formula & case & theory & result \\
\hline
single Cs atom on freestanding monolayer h-BN with one N vacancy & TS for passing through the sheet & r2SCAN+rVV10 & out-of-plane position relative to the sheet center plane -0.17 Å; Cs Bader charge 0.79 e; Cs magnetic moment (Hirshfeld) 0.23 μB; total spin moment M$_{tot}$ 2 μB; distance of closest approach between Cs and B atoms 2.41 Å; distance of closest approach between Cs and N atoms 2.43 Å \\
gaseous MoCpF⁺ & cation of: (cyclopentadienyl)fluoromolybdenum & ωB97M-V//ωB97X-D3(BJ) & spin multiplicity of the ground state 4 \\
gaseous HfCpCl3 & - & PBE0-D3(BJ) & shortest Hf-C distance from centre to ligand 2.472 Å; longest Hf-C bond length from the central atom to a ligand 2.481 Å; Hf–Cl(ligand) bond length at the Hf centre 2.337 Å; IAO atomic charge at the Hf center 1.23 e; partial atomic charge of the central Hf by Bader partitioning 2.35 e \\
[Zn(C$_7$H$_6$N$_2$)(H$_2$O)$_5$]²⁺(aq) & octahedral, singlet, ligand bound by 1 ring N, protonated at ring N; ligand, in any protonation state: benzimidazole & ωB97M-V/SMD//B3LYP-D4 with no outer waters & Zn–ligand Wiberg bond order (ring N donor) 0.18; lowest Wiberg index between zinc and an aqua ligand 0.10; highest Wiberg bond index (WBI) between Zn and a coordinated water molecule 0.11 \\